Computed values

1. aqueous species Mn(OH)4²⁻, tetrahedral, sextet: B3LYP-D4/C-PCM with 12 explicit outer waters average Mn–O distance to the hydroxo ligands 2.068 Å, mean H-bond count with outer waters (solute as donor) 3.5, mean count of accepted hydrogen bonds from outer-sphere water 8